According to PET-MAD-S 1.6 (machine-learned potential), Al5CuW2 in P4/mmm (-0.8% biaxial strain parallel to (110)) has a volume of 14.3 Å³/atom. At the GGA-PBE level, Li4Cl3Br in C2/m (+2.4% biaxial strain in the (010) plane, other dimensions held) shows an energy relative to the unstrained cell of 4.873 meV/atom and a mean in-plane stress, positive in tension of 1.682 GPa. At the GGA-PBEsol level, w-BN ((10-10) plane strained biaxially by +1.5%, remaining dimensions unchanged) shows a mean distance to the nearest neighbour of 1.564 Å, a shortest distance from N to its first shell of neighbours of 1.564 Å and a longest distance from N to its first shell of neighbours of 1.599 Å. At the rev-vdW-DF2 level, Sc2Ge2Te5 in P-3m1 (uniaxial strain ∥ [11-20]: +0.5%) (remark: doubtful) shows an electron effective mass of 0.48 m_e. According to LDA, Ni4LiNaO6 in P-3m1 has a magnetic moment of 0.24 μB/atom. According to PBE+U, NiCoBaF6 in Cc has a magnetic moment of 0.11 μB/atom. According to PET-OMat-S (machine-learned potential), TlAg in P4/mmm (remark: doubtful: it relaxed to a cell whose proportions differ from the given one's by over 8%) has a shear modulus (Hill average) of 4.43 GPa, a Young's modulus (Hill average) of 12.73 GPa, an elastic constant C11 of 43.40 GPa, an elastic constant C12 of 28.24 GPa, an elastic constant C13 of 29.99 GPa and an elastic constant C33 of 39.45 GPa. At the PET-MAD-S 1.6 (machine-learned potential) level, rock-salt ScN in Fm-3m (+3% biaxial strain in the (111) plane, other dimensions held) shows an energy relative to the unstrained cell of 29.80 meV/atom and a mean in-plane stress, positive in tension of 13.24 GPa.